tetragonal ZrSiO4 (space group I41/amd), (110) face, 9.4-Å-thick slab / PBE0@PBE / E_vac − E_CBM 2.38 eV
Ga3AlPAs3 (space group Cm), (010) surface, 6.0 Å film / HSE06@PBE / E_vac − E_CBM 4.67 eV
GeSiO4 (space group I41md), (110) surface, 4.3 Å film / SCAN / E_vac − E_CBM 5.40 eV
4H-SnS2, nanosheet, N = 2 layers / optB86b-vdW / E_vac − E_CBM 5.46 eV [measured: SnS2 (P-3m1): electron affinity = 4.24 eV]
Cu2ClBr (space group Pmc21), (010) surface, 6.6 Å film / DFT-LDA / E_vac − E_CBM 3.91 eV
trigonal magnesium zinc oxide MgZn3O4 (space group P3m1), (11-20) face, 8.2-Å-thick slab / HSE06@PBE / E_vac − E_CBM 3.99 eV
In4AlP4As (space group R3m), (11-20) surface, 6.2 Å film / GGA-PBEsol / E_vac − E_CBM 4.73 eV
rhombohedral In5P2As3 (space group R3m), (11-20) face, 8.5-Å-thick slab / GGA-PBEsol / E_vac − E_CBM 4.04 eV
rhombohedral InAlPAs (space group R3m), (11-20) face, 16.3-Å-thick slab / PBE+D3(BJ) / E_vac − E_CBM 3.95 eV
aluminum arsenide AlAs, (110) face, 10.1-Å-thick slab / GGA-PBEsol / E_vac − E_CBM 4.56 eV [measured: AlAs (F-43m): electron affinity = 3.5 eV (approximate value)]
trigonal ZnSiN2 (space group P3m1), (11-20) face, 4.6-Å-thick slab / PBE0@PBE / E_vac − E_CBM 3.73 eV
monoclinic Ga2GeSiO7 (space group Cm), (010) face, 12.2-Å-thick slab / DFT-LDA / E_vac − E_CBM 5.73 eV
trigonal Ga3As2Sb (space group P3m1), (11-20) face, 6.2-Å-thick slab / GGA-PBEsol / E_vac − E_CBM 4.78 eV
mercury telluride HgTe, (110)-oriented film, ~7 Å thick, outermost Te replaced by Se / DFT-LDA / E_vac − E_CBM 4.87 eV
monoclinic Ag2CO3, (001) face, 4.9-Å-thick slab / GGA-PBE / E_vac − E_CBM 4.27 eV
alpha-HgI2 (space group P42/nmc), nanosheet, 1L / DFT-LDA / E_vac − E_CBM 4.51 eV